{"compound": "pyrite-type germanium oxide", "method": "rigid-ion Morse (force field)", "bulk modulus [GPa]": 297, "experimental value": "GeO2 (rutile, P42/mnm): bulk modulus = 258 GPa (K' fixed at 7)"}
{"compound": "CsLaCl4", "space_group": "R-3m", "system": "at 4.5 GPa", "method": "PBEsol", "lattice constant a [Å]": 4.853, "lattice constant c [Å]": 25.14, "density [g/cm³]": 4.019, "mean distance to the nearest neighbour [Å]": 2.838, "shortest distance from Cs to its first shell of neighbours [Å]": 3.181, "longest distance from Cs to its first shell of neighbours [Å]": 3.444}
{"compound": "CeRhHg2In3", "space_group": "P-4m2", "method": "MACE-MPA-0 (machine-learned potential)", "bulk modulus [GPa]": 59}
{"compound": "vanadium(IV) telluride (VTe2)", "system": "ultrathin sheet", "method": "PBEsol", "remark": "doubtful", "net magnetic moment [μB/atom]": 0.15}
{"compound": "Zr2SrBaO6", "space_group": "Amm2", "method": "PBE+U", "calculated smallest direct gap [eV]": 3.518}
{"compound": "CuAlSb4O12", "space_group": "P2/m", "method": "SevenNet-l3i5 (machine-learned potential)", "shear modulus (Hill average) [GPa]": 51.10, "Young's modulus (Hill average) [GPa]": 135.9}
{"compound": "Li3SbNi2O6", "space_group": "C2/c", "method": "PBEsol", "remark": "doubtful: it includes the strain energy of another functional's geometry", "energy relative to the C2/m order with 67% unlike pairs [meV/atom]": 92.73}
{"compound": "Zn3Mg2O5", "space_group": "Imm2", "system": "biaxially strained by -2.25% in the (001) plane", "method": "PBEsol", "lattice constant a [Å]": 3.171, "lattice constant b [Å]": 15.81, "lattice constant c [Å]": 4.668, "density [g/cm³]": 4.608, "mean distance to the nearest neighbour [Å]": 1.961, "shortest distance from Mg to its first shell of neighbours [Å]": 1.956}
{"compound": "rhombohedral AlBiO3", "space_group": "R3c", "method": "SevenNet-l3i5 (machine-learned potential)", "volume [Å³/atom]": 11.3}
{"compound": "Sr2HfTiO6", "space_group": "P4/mmm", "method": "PBE", "volume [Å³/atom]": 13.2}
{"compound": "AlGaIn2O6", "space_group": "R3", "method": "PBE0", "calculated band gap [eV]": 4.26}
{"compound": "V6TaN7", "space_group": "R-3", "method": "r2SCAN", "formation energy [eV/atom]": -1.17}
{"compound": "CaCu2P2", "space_group": "I4/mmm", "system": "on the lattice of CaPd2P2", "method": "r2SCAN", "mean distance to the nearest neighbour [Å]": 2.536, "mean distance from the Cu site to its 4 nearest neighbours [Å]": 2.423}
{"compound": "ZnMnMgN3", "space_group": "Cc", "system": "biaxially strained by +1.2% in the (100) plane", "method": "PBE", "volume [Å³/atom]": 11.9}
{"compound": "WC-type tantalum monoarsenide", "system": "biaxially strained by -1.5% in the (0001) plane", "method": "PBE", "strain normal to the (0001) plane [%]": 1.228}
{"compound": "Ag6SiMoO8", "space_group": "R3", "method": "PBEsol+U", "remark": "doubtful: it relaxed to a cell whose proportions differ from the given one's by over 8%", "mean electron effective mass [m_e]": 0.61}
{"compound": "Al2YLuO6", "space_group": "P4/mmm", "method": "PBE", "density [g/cm³]": 6.769, "mean distance to the nearest neighbour [Å]": 2.002, "lattice constant a [Å]": 3.703, "lattice constant c [Å]": 7.405, "mean distance from the Lu site to its 12 nearest neighbours [Å]": 2.613}
{"compound": "wurtzite aluminium nitride", "method": "PBEsol", "elastic constant C33 [GPa]": 356.2, "elastic constant C44 [GPa]": 112.0, "Poisson's ratio (Hill average)": 0.251, "Vickers hardness (empirical estimate) [GPa]": 18.16, "longitudinal speed of sound in a polycrystal [km/s]": 10.54, "transverse speed of sound in a polycrystal [km/s]": 6.077, "experimental value": "C33 = 389 GPa, C44 = 125 GPa, Poisson's ratio = 0.25 (ceramic, 298 K), Knoop hardness = 1200 kgf/mm² (wurtzite, 300 K), longitudinal speed of sound = 10500 m/s (ceramic), transverse speed of sound = 6333 m/s, or 6.333 km/s (wurtzite)"}
{"compound": "Nb2CoNiSi2", "space_group": "R-3m", "method": "PBEsol", "lattice constant a [Å]": 3.761, "lattice constant c [Å]": 22.06, "density [g/cm³]": 6.628, "mean distance to the nearest neighbour [Å]": 2.382}
{"compound": "Sn2CSi5", "space_group": "Cmm2", "system": "under uniaxial strain of -2% in the [100] direction", "method": "WC", "uniaxial stress, positive in tension [GPa]": -2.099}
{"compound": "RhNiCl6", "space_group": "C2", "method": "LDA", "volume [Å³/atom]": 19.7}
{"compound": "ZnCoO2", "space_group": "P3m1", "system": "biaxially strained by +1.5% in the (0001) plane", "method": "PBEsol", "remark": "not the ground state", "net magnetic moment [μB/atom]": 0.76}
{"compound": "GeV3C3Sn", "space_group": "P3m1", "method": "r2SCAN", "calculated band gap [eV]": 0.00}
{"compound": "Hf2SnGeO8", "space_group": "Cmm2", "method": "LDA", "calculated band gap [eV]": 2.59}